Simulation summary

Within DFT-r2SCAN, MnNiSeS in Pmm2 (1 + 1 superlattice) is found to have a reflectance R at λ = 589 nm of 41.24 %, a 589 nm refractive index of 2.427, an extinction coefficient k at 589 nm of 2.186, a 193 nm refractive index of 1.613 and an extinction coefficient k at 193 nm of 1.410.
Within GLLB-SC, SnPbO2 in Pm (1 + 1 superlattice) is found to have a hole effective mass mh* harmonically averaged over directions of 1.181 mₑ.
TiNbAl2 in P4/mmm (3 + 3 superlattice) was studied in DFT-PBEsol, where its compression modulus equals 138 GPa.
Within DFT-PBEsol, Sc2Co3Ir3B4 (scandium cobalt iridium boride) in #191 (m/n superlattice, m = 2, n = 2) is found to have an average volume per atom of 11.5 Å³ per atom.
Within DFT-PBEsol, CuHg2GaSe2S2 in #42 (m/n superlattice, m = 1, n = 1) is found to have an average volume per atom of 23.5 Å³ per atom.
Within vdW-DF3-opt2, ordered PdTe0.5Se0.5S in #4 (m/n superlattice, m = 2, n = 2) (remark: doubtful: it includes the strain energy of another functional's geometry) is found to have a ΔEf of -0.28 eV atom⁻¹.
Within DFT-PBEsol, ordered CaPdAlSi0.5Ge0.5 in #6 (m/n superlattice, m = 2, n = 2) is found to have an average volume per atom of 20.3 Å³ per atom.
ordered Pd2Te0.5S0.5 in #187 (m/n superlattice, m = 1, n = 1) was studied in DFT-HSE06, where its average volume per atom equals 17.6 Å³ per atom.
Within DFT-r2SCAN, TiNb2Mo3 intermetallic in #65 is found to have a lattice constant a of 4.521 angstrom, a unit cell dimension b of 13.58 angstrom, a unit cell dimension c of 3.200 angstrom, a mass density of 8.815 g/cc, a mean distance to the closest neighbouring atom of 2.760 angstrom and an average distance from Ti to its 8 nearest neighbors of 2.773 angstrom.
vanadium diselenide in #164 was studied in vdW-DF-cx (remark: not the ground state; doubtful), where its density of states N(E) averaged over approximately EF ± 0.4 eV equals 0.683 states/eV per atom.
Within DFT-PBEsol, DyCo2BC in #107 is found to have a magnetic moment per atom of 0.97 μB/atom.
Within DFT-PBEsol, HgInGaS4 (mercury indium gallium sulfide) in #82 (m/n superlattice, m = 1, n = 1) is found to have a hole effective mass mh* harmonically averaged over directions of 0.360 mₑ.
Hf3Zr3PtPd in R3 (1 + 1 superlattice) was studied in PBEsol+DMFT, where its largest lasting magnetic moment of any d shell in the paramagnetic regime equals 0.020 μ_B, its max. d-shell μ_inst equals 0.847 μ_B and its QP mass enhancement equals 1.002.
ReTe2 in P63/mmc was studied in DFT (LDA) (remark: doubtful: it includes the strain energy of another functional's geometry), where its ΔEf equals 0.20 eV atom⁻¹.
AlB2-type CrB2 in P6/mmm was studied in BEEF-vdW, where its magnetic moment per atom equals 0.40 μB/atom.
Within DFT-HSE06, gallium phosphide in #136 is found to have a theoretical band gap of 1.85 eV. As measured, GaP (F-43m) has a band gap of 2.25 eV (p-type).